[r²SCAN on r²SCAN+rVV10 geometries] low-density a-SiO2, one NH3 molecule, one amorphous cell, at its Si9O9 ring bottleneck, nearest atom 2.8 Å from the center in the gas-free matrix, minimum penetrant–matrix distance H–O 2.33 Å (remark: not checked against measurements; the glass is a bond-switching model; one of the path's saddles is unconfirmed, so the barrier may be too low; a lower path may be missing; the top is approximate, as no saddle converged): barrier to permeation (highest point of the easiest path through the glass, relative to the free gas) = -0.05 eV, barrier to diffusion (highest point of the easiest path through the glass, relative to the lowest site) = 0.49 eV